Compound  Symmetry  Theory  Volume [Å³/atom]
B4PAs2Sb  R3m  PBEsol  14.1